Computed values

Calculations on the gas-phase dissociative ionization e⁻ + Mo(MeCp)2 → Mo(MeCp) + MeCp⁺ + 2 e⁻ with ωB97M-V//ωB97X-D3(BJ) (remark: not checked against measurements; a ground state's spin is unsure) yield a thermodynamic energy threshold E_thr at 0 K of 13.50 eV.
With B2GP-PLYP-D3(BJ)//ωB97X-D3(BJ), we obtain for the gas-phase dissociative ionization e⁻ + Rh(NMe2) → Rh + NMe2⁺ + 2 e⁻ (remark: not checked against measurements; a ground state's spin is unsure; an atom's spin-orbit lowering may be too small; the ion is taken intact, though it has a lower isomer) a thermodynamic energy threshold E_thr at 0 K of 11.01 eV.
Calculations on the gas-phase dissociative electron attachment e⁻ + TeHEt → TeH + C2H5⁻ with ωB97M-V//ωB97X-D3(BJ) (remark: not checked against measurements) yield a thermodynamic energy threshold E_thr at 0 K of 2.34 eV.
Calculations on electron-impact dissociative attachment of SiCl(NCO) gas forming Si(NCO) and Cl⁻ with PBE0-D3(BJ)//ωB97X-D3(BJ) (remark: not checked against measurements) yield a thermodynamic energy threshold E_thr at 0 K of 0.86 eV.
Calculations on the gas-phase ion-pair formation e⁻ + CH3CO → CMe⁺ + O⁻ + e⁻ (parent molecule: acetyl radical) with PBE0-D3(BJ)//ωB97X-D3(BJ) (remark: not checked against measurements) yield a thermodynamic energy threshold E_thr at 0 K of 15.07 eV.
Calculations on the gas-phase ion-pair formation e⁻ + SnMe2F → SnMe2⁺ + F⁻ + e⁻ with ωB97M-V//ωB97X-D3(BJ) (remark: not checked against measurements) yield a thermodynamic energy threshold E_thr at 0 K of 8.35 eV.
With B2GP-PLYP-D3(BJ)//ωB97X-D3(BJ), we obtain for the gas-phase dissociative electron attachment e⁻ + TiCpMe → TiCp + CH3⁻ (remark: not checked against measurements; a ground state's spin is unsure) a thermodynamic energy threshold E_thr at 0 K of 3.00 eV.
With CCSD(T)//ωB97X-D3(BJ), we obtain for the gas-phase ion-pair formation e⁻ + Ge(OH)3 → Ge(OH)2⁺ + OH⁻ + e⁻ (remark: not checked against measurements) a thermodynamic energy threshold E_thr at 0 K of 10.08 eV.
Calculations on the gas-phase dissociative electron attachment e⁻ + SiMe3(NEtMe) → SiMe3⁻ + NEtMe with B2GP-PLYP-D3(BJ)//ωB97X-D3(BJ) (remark: not checked against measurements) yield a thermodynamic energy threshold E_thr at 0 K of 3.24 eV.
With PBE0-D3(BJ)//ωB97X-D3(BJ), we obtain for the gas-phase dissociative ionization e⁻ + iPr → CMe2 + H⁺ + 2 e⁻ (parent molecule: isopropyl radical) (remark: not checked against measurements; a ground state's spin is unsure) a thermodynamic energy threshold E_thr at 0 K of 18.16 eV.
With PBE0-D3(BJ)//ωB97X-D3(BJ), we obtain for dissociative electron ionisation of an isolated MgFCl molecule giving neutral MgCl, F⁺ and 2 outgoing electrons (remark: not checked against measurements) a thermodynamic energy threshold E_thr at 0 K of 23.15 eV.
With CCSD(T)//ωB97X-D3(BJ), we obtain for F atom elimination from IF5 upon gas-phase electron capture to leave the IF4⁻ anion (remark: not checked against measurements) a thermodynamic energy threshold E_thr at 0 K of -0.78 eV.